Manganese diffusion via vacancies in NiAl (nickel monoaluminide) (space group Pm$\bar{3}$m) (occupying the Ni lattice site, associated with a missing Ni atom) was studied in RPBE on r²SCAN geometries (remark: the same calculation in r2SCAN missed its lab check; an upper bound), where its activation energy of diffusion at a fixed vacancy concentration equals 2.39 eV.